Simulation summary

* TaN (space group Fm-3m), randomly placed Cl atoms on N sites, 5.8 per 100 lattice sites, or 12% of the N sites: DFT-PBEsol (remark: the perfect host distorts too; the lattice partly rebuilt itself on relaxing; a cell changed shape, which a film might not allow) smallest nearest-neighbour separation between chlorine atoms 2.73 angstrom, minimum interatomic distance r_min for Cl-N pairs 2.59 angstrom, minimum interatomic distance r_min for Cl-Ta pairs 2.35 angstrom, smallest nearest-neighbour separation between nitrogen atoms 2.52 angstrom, minimum interatomic distance r_min for N-Ta pairs 1.91 angstrom, smallest nearest-neighbour separation between tantalum atoms 2.56 angstrom